formula & symmetry & method & mean electron effective mass [electron masses] \\
\hline
Ag2HgGeTe3S & Cm & hybrid DFT (HSE06) & 0.11 \\